Simulation summary

MS0 run on InZnPtRh (Pmmm) finished: calculated E_gap = 0.00 eV
SCAN+rVV10 run on Nb₂TaTe₆H₃ (Cm) finished: ΔH_f = -0.48 eV per atom
r2SCAN+rVV10 run on LuBr₂Cl (P1) finished: wavenumber of the lowest-lying optical phonon at the Brillouin zone centre (negative if imaginary) = 50.74 cm^-1
PBEsol run on stannite HgCu₂SiTe₄ finished: cell volume per atom = 27.3 Å3/atom